DFT results

| Formula | Space group | System | Method | Remark | Result |
|---|---|---|---|---|---|
| solid Ga(CNtBu)(tBu)3 | - | molecular crystal, space group P21/c, 8 formula units per primitive cell | rev-vdW-DF2 | - | ρ 1.106 g/cm^3; unique-axis cell parameter 12.088 angstrom |
| α-aluminum oxide | - | Mg(Al)-H(i), net spin 0 μB at charge 0 and 1 μB at charge -1, in a metastable form at charge 0 | DFT-HSE06 | one charge is never the lowest (negative U); such energies were too low in their lab check | vertical defect-to-conduction-band transition energy, initial charge -1 5.94 eV; vertical photoluminescence energy for hole capture at charge -1 2.18 eV |
| reaction Me-amd* + HI* → HMe-amd* + I* on Cu(111) | - | HMe-amd: N,N'-dimethylacetamidine, Me-amd: N,N'-dimethylacetamidinate | harmonic transition-state theory on optB88-vdW//rev-vdW-DF2 | the same calculation in rev-vdW-DF2 missed its lab check on barriers; no saddle, as the path falls straight to the products | common logarithm of the rate constant of the forward reaction in s⁻¹ per site, at 300 °C and unit coverages 12.7; common logarithm of the rate constant of the forward reaction in s⁻¹ per site, at 400 °C and unit coverages 12.6; lg(k_rev/s⁻¹) at 300 °C, site-normalised, unit coverages 0.9 |
| wurtzite GaN | P63mc | Cd on Ga's site next to In on Ga's site, charge +1, spin 1, about C1 symmetry | r²SCAN on HSE06 geometries | - | sum of Cd atomic spin populations 0.06 electrons; sum of Ga atomic spin populations -0.07 electrons; sum of In atomic spin populations 0.00 electrons; sum of N atomic spin populations 2.00 electrons |
| reaction Ni(CH2CHCH2)2* → Ni(CH2CHCH2)* + CH2CHCH2* on Ni-terminated δ-Ni2Si(100) (axes b < a < c) precovered with 7.6 H per nm² | - | 1.05 nm² cell | harmonic transition-state theory on r²SCAN+rVV10//rev-vdW-DF2 | the same calculation in rev-vdW-DF2 missed its lab check on clean surfaces' barriers; may be too fast, as any rise to the separated fragments isn't counted | log10 of the forward rate constant in s⁻¹ at 200 °C 12.2; log10 of the forward rate constant in s⁻¹ at 300 °C 12.3; log10 of the forward rate constant in s⁻¹ at 400 °C 12.3; common logarithm of the reaction probability per surface collision from the gas phase at 300 °C, layer blocking not included 0.0 |
| amorphous Ga-Zn oxide (Ga:Zn = 1:5) | - | O vacancy holding one H (charge 0; as H on metal; the missing O was bonded to 1 Ga and 3 Zn; nearest metals Zn at 1.6 Å, Ga at 1.9 Å, Zn at 2.3 Å, Zn at 2.3 Å and Ga at 3.2 Å) | LAK on r²SCAN geometries | not checked against measurements; a learned potential made the glass; it may ionize in a larger cell; this form is never the stable one in HSE06 | square root of the second central moment of the full EPR spectrum due to In, Ga and H hyperfine interactions 112.8 mT; overall ESR hyperfine broadening from In, Ga and H nuclei (standard deviation σ, single dominant nucleus excluded) 4.0 mT; spin-density participation ratio normalised to a cell of about 150 atoms 0.038 |
| a 3-atom Nb cluster on bare β-Mo2N(001) | - | lowest form found, unreacted with the surface | RPBE | the same calculation in r2SCAN+rVV10 missed its lab check; rests on an intact structure that is metastable against reacting with the surface | binding energy per atom relative to isolated adatoms (positive = bound) 0.55 eV; reaction energy for cluster(N) → cluster(N−1) + isolated adatom, all adsorbed 0.96 eV; energy per atom above the bulk-metal reference 1.23 eV; average binding energy per atom of the supported cluster, free-atom reference (positive = bound) 5.15 eV |
| indium gallium zinc oxide (ZnInGaO4) | R3m | point defect Ce(In), ordered model, charge +1, no free-carrier scattering, 1e20 defects/cm³ | HSE06 (partly with r²SCAN force constants) + T-matrix and Boltzmann transport | the same calculation in r2SCAN missed its lab check on dopants that give free carriers; the defect's scattering is probably a little low; the real, disordered material conducts heat much less well | average defect scattering rate of 0.5 THz phonons from the force-constant difference alone 0.0090 ns⁻¹; average defect scattering rate of 1 THz phonons from the force-constant difference alone 0.13 ns⁻¹; average defect scattering rate of 1.5 THz phonons from the force-constant difference alone 0.65 ns⁻¹; average defect scattering rate of 2 THz phonons from the force-constant difference alone 2.1 ns⁻¹; average defect scattering rate of 3 THz phonons from the force-constant difference alone 41 ns⁻¹; average defect scattering rate of 4 THz phonons from the force-constant difference alone 43 ns⁻¹ |
| MgZn3Se4 | P-43m | Sr on Mg's site, an ordered alloy | DFT-r2SCAN | - | number of singly occupied orbitals in the +1 charge state 1; number of singly occupied orbitals in the 0 charge state 0.0 |
| a-InGaO (In:Ga = 1:5) | - | O atom (bonded to 4 Ga; 2.86 Å from the defect) at an O vacancy holding one H (charge +1; as H on metal; the missing O was bonded to 3 Ga; nearest metals Ga at 1.8 Å, Ga at 2.0 Å, Ga at 2.1 Å, Ga at 3.1 Å and Ga at 3.6 Å) | DFT-r2SCAN | not checked against measurements; a learned potential made the glass; without the cell's charged background, about 0.2 eV higher per unit of positive charge; with the core hole its sign may differ | ΔEB(O 1s, initial state) with respect to the pristine-film O average -0.03 eV; ΔEB(O 1s, initial state) with respect to the same site in the defect-free cell -0.11 eV |
| bare CoSi2(111), ending in a Si-Co-Si trilayer | - | Ti atom (in I3Ti; bonded to 3 I, and to 4 Si and 3 Co of the surface) of reacted TiI4 (split into I3Ti (on Co and Si) and I (on Co and Si)), coverage 0.91 per nm² | RPBE ΔSCF on r²SCAN+rVV10 geometries | not checked against measurements; other products may be lower; less sure for a transition metal in a compound | core-level Ti 2p3/2 binding-energy shift (relative to Ti bonded to 4 I in gaseous titanium tetraiodide, after adding the adsorbate-free surface's work function) -3.47 eV |
| transition state of the gas-phase ligand exchange Cu(dmap)2 + AlH(CH3)2 → CuH(dmap) + Al(dmap)(CH3)2 | - | doublet path, step 2 of 2; dmap: 1-dimethylamino-2-propoxide | ωB97X-D3(BJ) | - | magnitude of the imaginary vibrational frequency 97 1/cm; sum of Hirshfeld charges on the atoms of the first reactant 0.20 e; net unpaired spin population on the atoms from the first reactant 0.82 |
| zinc-blende aluminum arsenide | - | C(As)-O(As), charge 0, Cs symmetry, local vibrational mode: the 12th highest of 12 found about its light atoms, in a phonon gap | DFT-r2SCAN | its lab check passed, but had no case like this; further local modes may be missing | harmonic ¹⁶O → ¹⁸O isotope shift for the defect O atom -1.7 1/cm |
| 4H-silicon carbide | P6_3mc | P substituting for Si complexed with vanadium substituting for Si, 4H polytype, charge 0, spin 1, on the quasi-cubic site of Si and the quasi-cubic site of Si, about C1 symmetry, nucleus: Si with 4 C at 1.84 to 1.90 Å, 3.09 Å from the atom with the most spin, mean of 2 alike | r²SCAN on HSE06 geometries | - | N↑ − N↓ in the atom's Voronoi cell 0.011 electrons |
| amorphous InGaZnO_x (In/Ga/Zn molar ratio 2/1/2) | - | In atom (bonded to 5 O; to 6 O without the defect; 2.35 Å from the defect) at an O vacancy (charge +2; the missing O was bonded to 3 In; nearest metals In at 2.3 Å, In at 2.4 Å, In at 2.5 Å, Zn at 3.2 Å and In at 3.4 Å) | DFT-r2SCAN | such values missed their lab check, which had only other elements; a learned potential made the glass; includes a lasting rearrangement of the glass | C_Q(¹¹⁵In) 140 MHz; EFG asymmetry parameter η 0.78 |
| amorphous In-Ga-Zn oxide (In:Ga:Zn = 1:1:2) | - | Ga atom (bonded to 4 O; 2.74 Å from the defect) at interstitial H (charge -1; as a hydroxyl; nearest metals Zn at 2.5 Å, Zn at 2.6 Å, Ga at 2.7 Å, In at 2.9 Å and Zn at 3.0 Å) | HSE06 on r²SCAN geometries | such values missed their lab check; a learned potential made the glass; metals trap two of the electrons, and in HSE06 such forms are almost never as stable as charge +1; includes a lasting rearrangement of the glass | ⁷¹Ga quadrupolar coupling constant C_Q -8.2 MHz |